DFT results

Calculations on neutral interstitial Mg in BaMg$_{6}$Zn$_{4}$ (P$\bar{6}$m2) (33-site supercell) with DFT (r2SCAN) yield a DOS within ~0.4 eV of E$_{F}$ of 0.352 states/eV per atom.
Calculations on Ga substituting for Al in MgZr6Al (P4/mmm) (1 in 4) with OFR2 yield a DOS within ~0.4 eV of E$_{F}$ of 0.954 states/eV per atom.
With DFT (PBEsol), we obtain for Hf at the Zr position (12-fold site) in Zr$_{3}$Ni$_{4}$Si$_{4}$ (Immm) (1-in-9 replacement) a DOS within ~0.4 eV of E$_{F}$ of 0.409 states/eV per atom.
Calculations on neutral interstitial Ti in Ti$_{2}$ZnO (P2$_{1}$/m) (32-site supercell) with hybrid DFT (HSE06) yield a DOS within ~0.4 eV of E$_{F}$ of 0.405 states/eV per atom.
Calculations on neutral O in an interstitial position in NbPt$_{8}$ (I4/mmm) (27-site supercell) with MVS yield a DOS within ~0.4 eV of E$_{F}$ of 0.703 states/eV per atom.
Calculations on a neutral F interstitial in Hf2Pt2Se5Te3 (Pm) (24-atom cell) with HSEsol yield a DOS within ~0.4 eV of E$_{F}$ of 0.147 states/eV per atom.
With DFT (r2SCAN), we obtain for Al substituting for Pt in LaPtAs (P63/mmc) (1 in 8) a DOS within ~0.4 eV of E$_{F}$ of 0.462 states/eV per atom.
Calculations on a neutral Ga-on-Mg antisite defect (next to 2 Ga and 10 Mg) in Mg$_{14}$GaSn (P$\bar{6}$m2) (32-site supercell) with DFT (r2SCAN) yield a DOS within ~0.4 eV of E$_{F}$ of 0.391 states/eV per atom.
Calculations on a neutral Nb vacancy (site 1 of 2) in SnHfNb$_{2}$S$_{8}$ (P2/m) (24-site supercell) with r2SCAN+D3(BJ) (remark: doubtful: the cell, or its vacuum, may be too small for this result) yield a DOS within ~0.4 eV of E$_{F}$ of 0.431 states/eV per atom.
Calculations on Zn at the Fe position (next to 4 B, 6 Co, 4 Fe and 1 Ni) in Fe$_{3}$Co$_{4}$NiB$_{4}$ (Amm2) (1-in-9 replacement) with hybrid DFT (HSE06) yield a DOS within ~0.4 eV of E$_{F}$ of 0.262 states/eV per atom, a spin polarization near the Fermi level of -15.26 %, a net μ$_{spin}$ per cell of 40.22 Bohr magnetons and a max. atomic spin moment m$_{s}$ of 2.989 Bohr magnetons.
With DFT (r2SCAN), we obtain for Ga at the Al position in Ti$_{3}$Al (Pm$\bar{3}$n) (1-in-8 replacement) a DOS within ~0.4 eV of E$_{F}$ of 1.352 states/eV per atom.
Calculations on a neutral Ge vacancy (3-fold site) in Ca$_{3}$Pt$_{2}$Rh$_{2}$Ge$_{4}$ (Immm) (33-site supercell) with hybrid DFT (HSE06) yield a DOS within ~0.4 eV of E$_{F}$ of 0.311 states/eV per atom.
Calculations on a neutral Ru vacancy (site 3 of 3) in Sc$_{4}$Ru$_{3}$Pd (P4/mmm) (32-site supercell) with DFT (r2SCAN) yield a DOS within ~0.4 eV of E$_{F}$ of 0.487 states/eV per atom.
Calculations on a neutral Mo-on-Se antisite (site 9 of 10) in Ta3MoVSe10 (R3m) (45-atom cell) with r2SCAN+rVV10 yield a DOS within ~0.4 eV of E$_{F}$ of 0.331 states/eV per atom and a max. atomic spin moment m$_{s}$ of 1.205 Bohr magnetons.
With HSE06+D3(BJ), we obtain for Ta at the vanadium position in 1T-VS$_{2}$ (1-in-9 replacement) a DOS within ~0.4 eV of E$_{F}$ of 0.105 states/eV per atom, a spin polarization near the Fermi level of 80.29 %, a net μ$_{spin}$ per cell of 9.004 Bohr magnetons and a max. atomic spin moment m$_{s}$ of 1.284 Bohr magnetons.
With r2SCAN-L, we obtain for the (001) surface of TiAs (P213) (12.5 Å film) a DOS within ~0.4 eV of E$_{F}$ of 0.603 states/eV per atom.
With rVV10, we obtain for a neutral Pt vacancy (site 5 of 5) in ordered PtSSe$_{0.8}$Te$_{0.2}$ (P3m1) (45-site supercell) a DOS within ~0.4 eV of E$_{F}$ of 0.367 states/eV per atom.
With vdW-DF-cx, we obtain for NbV$_{3}$Rh$_{4}$In$_{2}$ (Amm2) (remark: doubtful: the average over energy may be far from the value at the Fermi level itself, and can even change the other way) a DOS within ~0.4 eV of E$_{F}$ of 0.835 states/eV per atom.
Calculations on Sc3Ti5N8 (R-3m) with DFT (PBEsol) yield a DOS within ~0.4 eV of E$_{F}$ of 0.337 states/eV per atom, a VRH shear modulus G of 193.8 GPa, a Young's modulus (Voigt–Reuss–Hill average) of 467.9 GPa, a C$_{11}$ of 516.8 GPa, a C$_{12}$ of 133.2 GPa and a C$_{13}$ of 147.9 GPa.
With DFT (r2SCAN), we obtain for a neutral Sc-on-Ni antisite defect (4-fold site) in ScNi$_{6}$P$_{4}$ (P$\bar{6}$m2) (33-site supercell) a DOS within ~0.4 eV of E$_{F}$ of 0.480 states/eV per atom.
With OFR2, we obtain for BaSnZnSb2 (Cmc21) a DOS within ~0.4 eV of E$_{F}$ of 0.137 states/eV per atom.
Calculations on a neutral Mg-on-Rh antisite in CaMg4Rh (Pmma) (24-atom cell) with hybrid DFT (HSE06) yield a DOS within ~0.4 eV of E$_{F}$ of 0.460 states/eV per atom.
Calculations on Hf$_{3}$Zn$_{2}$Pb (P4/mmm) with DFT (PBEsol) yield a DOS within ~0.4 eV of E$_{F}$ of 0.701 states/eV per atom.
Calculations on U$_{2}$SbN$_{2}$ (I4/mmm) with DFT (PBEsol) yield a DOS within ~0.4 eV of E$_{F}$ of 1.581 states/eV per atom, a spin polarization near the Fermi level of 83.09 %, a VRH shear modulus G of 54.08 GPa, a Young's modulus (Voigt–Reuss–Hill average) of 140.4 GPa, a C$_{11}$ of 237.1 GPa and a C$_{12}$ of 78.11 GPa.